Compound, Space group, System, Method, Remark, Result
TaNiSi, F-43m, -, r2SCAN meta-GGA, -, heat of formation -0.4 eV/atom
Li2SrSnTe2Se2, Fmm2, -, GGA-PBEsol, -, lowest optical-branch frequency at the BZ center (negative for an imaginary mode) 55.16 cm-1
Hg2GeTe4, I-4, shear strain of +3.38% between the [001] and [100] directions, GGA-PBEsol, -, strain-induced change in total energy 2.089 meV per atom; σ_shear 0.626 GPa
MgTiZn, P4/nmm, -, GGA-PBEsol, -, ρ0λ within the basal plane 11.72 10⁻¹⁶ Ω m²; ρ × λ parallel to the c axis 27.41 10⁻¹⁶ Ω m²; Poisson's ratio from the Hill-averaged bulk and shear moduli 0.237; longitudinal sound velocity vl (polycrystalline) 5.395 km s⁻¹; transverse acoustic velocity vT in polycrystalline form 3.166 km s⁻¹; elastic-constant Debye temperature TD 404.5 K
CdIn2SiN4, I-42m, pressurized to 10 GPa, DD-RSH-CAM, -, calculated E_gap 2.1 eV
Sn2Mo2CGe3, Pmm2, -, GGA-PBEsol, -, density 6.831 g/cm^3; mean nearest-neighbor separation 2.359 angstrom; a-axis length 3.066 angstrom; cell length b 3.498 angstrom; length of lattice vector c 14.94 angstrom; avg. 1NN shell distance (Mo site) 2.319 angstrom
PdCuBiO, P4/nmm, -, HSE06 hybrid DFT, without LO-TO splitting, top zone-centre optical mode 540 cm-1
RbKBaSnI6, R3, -, AM05, -, volume per atom 50 Å³ per atom